At the HSE06-D3(BJ)//r2SCAN+rVV10 with a ωB97M-V cluster correction level, the etch step (*Si)3SiH + CF3(g) → (*Si)3Si• + CHF3(g) (CF3• taking H) on Si(111) with a monolayer of H (one on each outermost Si atom) (1.15 nm² supercell) (remark: r2SCAN+rVV10 missed its lab check on barriers; no saddle was found; semilocal DFT tends to lower or remove radicals' barriers; the barrier from the intact adsorbed state is unknown) shows an overall activation energy (maximum energy rise from any state to any later state, desorption included) of 0.13 eV.